{"formula": "clean Co(0001) surface", "case": "surface Co atom (bonded to 2 H and 9 Co; 0.1 Å above the adsorbate-free surface's top heavy atom) beside reacted H2Se (split into Se (on Co) and 2 × H (on Co)), 1.19 nm⁻² coverage", "xc": "r²SCAN on r²SCAN+rVV10 geometries", "remark": "other products may be lower", "ground-state Bader charge of Co [e]": 0.17, "Bader atomic charge q(Co) in the core-hole final state, hole charge counted [e]": 0.02, "ground-state spin moment on the cobalt atom [μ_B]": 1.81, "μ_spin(Co) with the core hole [μ_B]": 0.39}
{"formula": "interstitial Co in amorphous GeSe", "case": "charge state +2, averaged over the lowest-energy site in each cell", "xc": "r²SCAN", "remark": "a learned potential made the glass", "Q_B(Co) [e]": 0.31, "M_tot [μ_B]": 1}
{"formula": "bare α-Al2O3 (0001) substrate", "case": "Co atom (in C11H10Co2O5; bonded to 5 C and Co, and to Al of the surface) of the adsorbed product of the step CCTBA → CO* + C11H10Co2O5* (CCTBA dissociates at its Co-C bond), 0.73 nm⁻² coverage", "xc": "r²SCAN on r²SCAN+rVV10 geometries", "remark": "the product may have lower forms", "ground-state Bader charge of Co [e]": 0.30, "Bader atomic charge q(Co) in the core-hole final state, hole charge counted [e]": 0.22, "core-hole-induced increase in the adsorbate's Bader electron count (overestimates CT)": 0.18}
{"formula": "clean monoclinic HfO2(001) surface", "case": "Co atom (bonded to 7 C, and to 2 Hf of the surface) of intact adsorbed CoCp(CO)2, 0.95 nm⁻² coverage", "xc": "r²SCAN on r²SCAN+rVV10 geometries", "remark": "the surface is metastable, as it has a lower form; a bond of the surface opens", "ground-state Bader charge of Co [e]": 0.32, "Bader atomic charge q(Co) in the core-hole final state, hole charge counted [e]": 0.25, "core-hole-induced increase in the adsorbate's Bader electron count (overestimates CT)": 0.40}
{"formula": "interstitial Co in amorphous Al2SiO5", "case": "charge state +3, averaged over the lowest-energy site in each cell", "xc": "r²SCAN", "remark": "a learned potential made the glass; charge or spin leaves the guest in some cells", "Q_B(Co) [e]": 1.52, "M_tot [μ_B]": 3}
{"formula": "extra Co atom in amorphous SiO2 with one OH group per six Si", "case": "charge state +2, averaged over the lowest-energy site in each cell", "xc": "r²SCAN", "remark": "the glass is a bond-switching model", "Q_B(Co) [e]": 1.45, "M_tot [μ_B]": 3}
{"formula": "an extra Co atom in amorphous silicon oxycarbide with 9% C and no H", "case": "charge +1, mean over cells' lowest sites", "xc": "r²SCAN", "remark": "the glass is a bond-switching model", "Q_B(Co) [e]": 0.83, "M_tot [μ_B]": 2}